First-principles data

compound & system & theory & restoring force on HCl at 40.3 fs [eV/Å] & restoring force on HCl at 85.3 fs [eV/Å] & restoring force on HCl at 142.3 fs [eV/Å] \\
\hline
hydroxylated monoclinic HfO2(-111), with 2.3 terminal OH and 2.3 bridging OH per nm², then modified (added HCl: 6.1 per nm²) & recoil ejection of HCl from the surface, kick along the outward normal to the group HCl as a whole, which has no covalent bonds to the surface and whose Cl is outermost, 1.31 nm² cell at 0 K, one trajectory after a recoil of 0.3374 eV & r2SCAN molecular dynamics & 0.19 & 0.16 & 0.11 \\